Calculated properties

crystal; symmetry; system; functional; remark; result
Rb2PbUS4; P2/m; -; r2SCAN+rVV10; -; computed band-gap energy (incl. SOC) 0.53 eV
K4AuHI2; P2/m; -; r2SCAN+rVV10; -; "gold electric field gradient (Vzz) -4.21 ×10²¹ V/m²; electric field gradient asymmetry η at the gold nucleus 0.70; absolute value of eQV_zz/h at the gold nucleus 55.7 MHz; highest nuclear quadrupole resonance frequency of gold 30.0 MHz; electric field gradient asymmetry η at the hydrogen nucleus 0.20"
calcium metavanadate; C2/m; La atom occupying a Ca lattice site (La_Ca), in the growth that favours it most; r2SCAN with HSE06 band edges; further charges may be stable; energy of defect formation with the Fermi level at the gap centre -0.11 eV
CuInSe2; P-4m2; -; r2SCAN+rVV10; -; "root-mean-square displacement of copper along the c axis at 298 K 0.155 Å; square root of the mean-square displacement (MSD) of Cu along an axis normal to c at 298 K 0.138 Å; root-mean-square displacement of indium along the c axis at 298 K 0.118 Å; square root of the mean-square displacement (MSD) of In along an axis normal to c at 298 K 0.113 Å; root-mean-square displacement of selenium along the c axis at 298 K 0.111 Å; square root of the mean-square displacement (MSD) of Se along an axis normal to c at 298 K 0.111 Å"
SrP2; P21/c; -; r2SCAN + SOC; The undoped crystal's own electrons and holes change the coefficient by 10 μV/K or more up to 10¹⁸ per cm³ at 900 K, and the second set's often at heavier doping and lower temperature too. Those values hang on the gap, and on giving electrons and holes the same relaxation time. r2SCAN usually makes a gap too narrow. HSE06 gives these bands a gap of 1.44 eV; S (undoped, second-best conducting axis, 600 K) 83 μV K⁻¹
SrTiSiO5; C2/c; Nb atom occupying a Ti lattice site (Nb_Ti); r2SCAN with HSE06 band edges; further charges may be stable; (0/+1) charge transition level below the CBM 0.77 eV
1:2 ordered perovskite barium magnesium niobate; -; Co atom occupying a Mg lattice site (Co_Mg), in the growth that favours it most; r2SCAN with HSE06 band edges; further charges may be stable; energy of defect formation with the Fermi level at the gap centre -0.01 eV
MnCuAu2; P4/mmm; 197Au Mössbauer spectrum; DFT (r2SCAN); -; "Mössbauer quadrupole splitting of gold -0.58 mm/s; gold electric field gradient (Vzz) -5.42 ×10²¹ V/m²; electric field gradient asymmetry η at the gold nucleus 0.00"
Er2Au2In; P4/mbm; -; DFT (r2SCAN); -; ħω of the lowest plasmon 11.77 eV
zinc bromide; I41/acd; O atom occupying a Br lattice site (O_Br), site 16d at 0 0.25 0.0, in the growth that favours it most; r2SCAN+rVV10 with HSE06 band edges; -; "E_form at the VBM (q = +2) 2.34 eV; E_form at the VBM (q = +1) 2.14 eV"
Ce3NiPt2In3; P-62m; -; DFT (r2SCAN); -; "indium electric field gradient (Vzz) 1.96 ×10²¹ V/m²; electric field gradient asymmetry η at the indium nucleus 0.03; absolute value of eQV_zz/h at the indium nucleus 36.6 MHz; highest nuclear quadrupole resonance frequency of indium 6.10 MHz"
SrIrSi; Cmce; recoil-free γ-ray resonance absorption by iridium-193; DFT (r2SCAN); -; "Mössbauer quadrupole splitting of iridium 5.03 mm/s; iridium electric field gradient (Vzz) 29.2 ×10²¹ V/m²; electric field gradient asymmetry η at the iridium nucleus 0.87"
Sc4CoPd2; R-3m; -; r2SCAN + SOC; -; "anisotropy constant K 0.076 MJ/m³; anisotropy energy E_ani 0.064 meV per magnetic atom"
Ca2YMg3; P4/mmm; -; DFT (r2SCAN); -; Curie–Weiss θ 74 K
Sc2CoPt9; P4/mmm; -; r2SCAN + SOC; -; "mL(Co) with spins along the c direction 0.067 μ_B; Co orbital magnetic moment (spin quantization axis along a) 0.070 μ_B"
Co4B6O13; I-43m; at 300 K; r2SCAN+U; -; coherence contribution to lattice thermal conductivity in percent 2